Computed values

Q: What does r2SCAN+rVV10 give for a-Ge–Bi–Ba–O (18.5 at.% Ge, 14.8 at.% Bi, 3.7 at.% Ba and 63 at.% O) (remark: a learned potential made the glass)?
A: The mass density is 6.224 g/cm^3, the Young's modulus is 48.6 GPa, the average cation CN is 5.00, the mean bond length is 2.172 Å and the formation energy is -1.75 eV per atom.

Q: What does r2SCAN give for a-Zn–Ge–W–Ga–O (15.4 at.% Zn, 10.6 at.% Ge, 7.3 at.% W, 3.3 at.% Ga and 63.4 at.% O) (remark: a learned potential made the glass)?
A: The dielectric constant κ (static) is 9.99.

Task: estimate the r2SCAN result for a-Si–B–O–N (21 at.% Si, 20.2 at.% B, 31.7 at.% O and 27 at.% N) (remark: a learned potential made the glass).
Answer: dielectric constant κ (static) 4.91

Q: What does r2SCAN give for a-GeSbSeS (atomic ratio Ge:Sb:Se:S = 7:31:12:50) (remark: a learned potential made the glass)?
A: The dielectric constant κ (static) is 15.4.

Task: estimate the r2SCAN with HSE06's shift result for amorphous Ge20Sb14Se66 (remark: a learned potential made the glass; this method failed a lab check: Tauc gap, between like materials).
Answer: theoretical optical band gap (Tauc) 1.68 eV

Q: What does r2SCAN give for a-GeTeSeS (atomic ratio Ge:Te:Se:S = 30:20:5:45) (remark: a learned potential made the glass)?
A: The dielectric constant κ (static) is 9.05.

Task: estimate the r2SCAN with HSE06's shift result for a-In–Zn–Ge–O (14.6 at.% In, 14.6 at.% Zn, 11.4 at.% Ge and 59.3 at.% O) (remark: a learned potential made the glass).
Answer: refractive index n at λ = 633 nm 1.995

Task: estimate the HSE06 result for amorphous Si80Al20 oxynitride with 20% N (remark: a learned potential made the glass).
Answer: theoretical E$_{g}$ including tail states 5.20 eV

Task: estimate the r2SCAN with HSE06's shift result for a-GeAsSe (atomic ratio Ge:As:Se = 37:6:57) (remark: a learned potential made the glass; this method failed a lab check: Tauc gap, between like materials).
Answer: theoretical optical band gap (Tauc) 1.30 eV

Task: estimate the r2SCAN with HSE06's shift result for a-GeAsTeS (atomic ratio Ge:As:Te:S = 18:5:40:37) (remark: a learned potential made the glass).
Answer: refractive index n at λ = 1550 nm 2.999

Q: What does r2SCAN with HSE06's shift give for a-SnGe$_{2}$Sb$_{4}$Se$_{3}$ (remark: a learned potential made the glass)?
A: The refractive index n at λ = 1550 nm is 5.114.